Q: What does r2SCAN give for Bi2ErO4Br (space group No. 123) (temperature: 300 K)?
A: The median mean free path of heat-carrying phonons is 34 nm, the v_median of heat-carrying phonons is 2.1 km/s and the median heat-carrier lifetime is 16 ps.

Q: What does r2SCAN give for Li3TaO4 (space group C2/m) (at 300 K)?
A: The median mean free path of heat-carrying phonons is 13 nm, the v_median of heat-carrying phonons is 4.2 km/s and the median heat-carrier lifetime is 2.8 ps.